amorphous SiO2 film surface with an areal OH density of 4.1/nm², reaction [C2H3O2]* + Hf(OtBu)4 → OtBu* + [C2H3O2]Hf(OtBu)3 (Hf(OtBu)4 = tetrakis(tert-butoxo)hafnium) at a full inhibitor layer of acetic acid (bound by AcOH + OH* → C2H3O2* + H2O; 3.4 per nm²), less one molecule per cell,, 1.45 nm² cell | r2SCAN+rVV10 (remark: one patch of a glass that a learned potential made; the slab has a lower form) | Bader charge of the reacting Si atom at the transition state: 3.30 e | Bader charge of the reacting Hf atom at the transition state: 2.70 e